formula	symmetry	method	result
C₁₂H₁₈IN	#4	r2SCAN+rVV10	mean Bader basin volume V_Bader of C 10.0 Å³; mean Bader basin volume V_Bader of H 6.5 Å³; mean Bader basin volume V_Bader of N 7.2 Å³; mean Bader basin volume V_Bader of I 54.3 Å³
Hf₄Co₂Al₅	#10	r2SCAN	mean Bader basin volume V_Bader of Hf 15.4 Å³; mean Bader basin volume V_Bader of Co 18.0 Å³; mean Bader basin volume V_Bader of Al 18.5 Å³
ScHf₂Zr₄	#166	r2SCAN	mean Bader basin volume V_Bader of Sc 15.9 Å³; mean Bader basin volume V_Bader of Hf 23.9 Å³; mean Bader basin volume V_Bader of Zr 24.6 Å³
K₂CaCeO₄	#10	r2SCAN	mean Bader basin volume V_Bader of K 19.0 Å³; mean Bader basin volume V_Bader of Ca 12.1 Å³; mean Bader basin volume V_Bader of Ce 16.2 Å³; mean Bader basin volume V_Bader of O 16.5 Å³
La₄RhAgAu₂	#166	r2SCAN	mean Bader basin volume V_Bader of La 22.8 Å³; mean Bader basin volume V_Bader of Rh 28.6 Å³; mean Bader basin volume V_Bader of Ag 27.3 Å³; mean Bader basin volume V_Bader of Au 30.4 Å³
Ni₂Pt₈Ge	#12	r2SCAN	mean Bader basin volume V_Bader of Ni 9.9 Å³; mean Bader basin volume V_Bader of Pt 16.2 Å³; mean Bader basin volume V_Bader of Ge 11.6 Å³
Y₆Mg₅Au	#65	r2SCAN	mean Bader basin volume V_Bader of Y 22.0 Å³; mean Bader basin volume V_Bader of Mg 29.4 Å³; mean Bader basin volume V_Bader of Au 41.9 Å³
Cs₂LiVF₆	#12	r2SCAN+U	mean Bader basin volume V_Bader of Cs 34.2 Å³; mean Bader basin volume V_Bader of Li 2.9 Å³; mean Bader basin volume V_Bader of V 7.6 Å³; mean Bader basin volume V_Bader of F 15.6 Å³
Ba₂RhO₄	#139	r2SCAN	mean Bader basin volume V_Bader of Ba 22.6 Å³; mean Bader basin volume V_Bader of Rh 10.7 Å³; mean Bader basin volume V_Bader of O 12.8 Å³
mullite-type Al₈O₅(BO₄)(BO₃)₃	-	r2SCAN	mean Bader basin volume V_Bader of Al 3.3 Å³; mean Bader basin volume V_Bader of B 1.5 Å³; mean Bader basin volume V_Bader of O 14.7 Å³
CsTl₂PuBr₆	#14	r2SCAN+U	mean Bader basin volume V_Bader of Cs 40.7 Å³; mean Bader basin volume V_Bader of Tl 34.8 Å³; mean Bader basin volume V_Bader of Pu 21.6 Å³; mean Bader basin volume V_Bader of Br 42.3 Å³
barium ytterbium niobate	#225	r2SCAN	mean Bader basin volume V_Bader of Ba 22.7 Å³; mean Bader basin volume V_Bader of Yb 11.7 Å³; mean Bader basin volume V_Bader of Nb 8.8 Å³; mean Bader basin volume V_Bader of O 13.7 Å³
CaAuCdIn	#36	r2SCAN	mean Bader basin volume V_Bader of Ca 14.8 Å³; mean Bader basin volume V_Bader of Au 28.2 Å³; mean Bader basin volume V_Bader of Cd 24.5 Å³; mean Bader basin volume V_Bader of In 26.0 Å³
SrNp₂S₅	#14	r2SCAN	mean Bader basin volume V_Bader of Sr 18.4 Å³; mean Bader basin volume V_Bader of Np 18.6 Å³; mean Bader basin volume V_Bader of S 25.4 Å³
La₃Si₅	#63	r2SCAN	mean Bader basin volume V_Bader of La 22.8 Å³; mean Bader basin volume V_Bader of Si 22.5 Å³
AgSn2GeAs4	I-42m	r2SCAN+rVV10	mean Bader basin volume V_Bader of Ag 24.3 Å³; mean Bader basin volume V_Bader of Sn 26.7 Å³; mean Bader basin volume V_Bader of Ge 20.3 Å³; mean Bader basin volume V_Bader of As 29.3 Å³
Ca₆Si₂O	#14	r2SCAN	mean Bader basin volume V_Bader of Ca 16.0 Å³; mean Bader basin volume V_Bader of Si 49.7 Å³; mean Bader basin volume V_Bader of O 16.4 Å³
CaLa2Ni6	P6/mmm	r2SCAN	mean Bader basin volume V_Bader of Ca 13.7 Å³; mean Bader basin volume V_Bader of La 21.6 Å³; mean Bader basin volume V_Bader of Ni 18.5 Å³
MgNiSi	#62	r2SCAN	mean Bader basin volume V_Bader of Mg 5.6 Å³; mean Bader basin volume V_Bader of Ni 16.7 Å³; mean Bader basin volume V_Bader of Si 19.9 Å³
CsBrF	#139	r2SCAN+rVV10	mean Bader basin volume V_Bader of Cs 35.2 Å³; mean Bader basin volume V_Bader of Br 35.0 Å³; mean Bader basin volume V_Bader of F 16.4 Å³
Bi₂BrF₅	#71	r2SCAN	mean Bader basin volume V_Bader of Bi 16.4 Å³; mean Bader basin volume V_Bader of Br 32.4 Å³; mean Bader basin volume V_Bader of F 13.4 Å³
Sc₂Sn	#194	r2SCAN	mean Bader basin volume V_Bader of Sc 14.5 Å³; mean Bader basin volume V_Bader of Sn 39.1 Å³
LiGeN	#186	r2SCAN+rVV10	mean Bader basin volume V_Bader of Li 3.4 Å³; mean Bader basin volume V_Bader of Ge 17.6 Å³; mean Bader basin volume V_Bader of N 14.8 Å³
double perovskite Ba₂DyReO₆	-	r2SCAN	mean Bader basin volume V_Bader of Ba 22.6 Å³; mean Bader basin volume V_Bader of Dy 12.8 Å³; mean Bader basin volume V_Bader of Re 10.0 Å³; mean Bader basin volume V_Bader of O 13.2 Å³